Simulation summary

Ti impurity in the coherent twin boundary (Σ3 [1-10](111) symmetric tilt) of FCC Ir, substituted for Ir, areal solute concentration 1.3 atoms/nm²
functional: r²SCAN
nearest-neighbor Ti-Ir distance (shortest): 2.69 Å
Bader-analysis charge state of the titanium solute (negative = electrons gained): 1.62 e
extra boundary-normal displacement of the grains compared with the clean boundary (positive = expansion): 0.00 Å